Computed values

crystal & theory & remark & result \\
\hline
VS$_2$ homobilayer & r2SCAN+rVV10 & - & normal stiffness 65.0 GPa/nm; shear stiffness 17.6 GPa/nm; gap between the layers' outermost nuclei 3.154 Å \\
MnPS$_3$ homobilayer & r2SCAN+rVV10 & - & normal stiffness 52.6 GPa/nm; shear stiffness 11.8 GPa/nm; gap between the layers' outermost nuclei 3.264 Å \\
bilayer Pd3Pb2Te2 & r2SCAN+rVV10 & this method failed a lab check: normal stiffness & normal stiffness 79.7 GPa/nm \\
bilayer NiCl2O8 & r2SCAN+rVV10 & this method failed a lab check: normal stiffness & normal stiffness 40.9 GPa/nm \\
Ni(OH)$_2$ homobilayer & r2SCAN+rVV10 & this method failed a lab check: normal stiffness & normal stiffness 177.5 GPa/nm \\
Nb$_2$CS$_2$ homobilayer & r2SCAN+rVV10 & - & normal stiffness 64.8 GPa/nm; shear stiffness 19.0 GPa/nm; gap between the layers' outermost nuclei 3.000 Å \\
bilayer NiS2 & r2SCAN+rVV10 & - & normal stiffness 62.2 GPa/nm; shear stiffness 73.4 GPa/nm; gap between the layers' outermost nuclei 2.311 Å \\
Nb$_2$SiTe$_4$ homobilayer & r2SCAN+rVV10 & - & normal stiffness 50.1 GPa/nm; shear stiffness 15.4 GPa/nm; gap between the layers' outermost nuclei 3.429 Å \\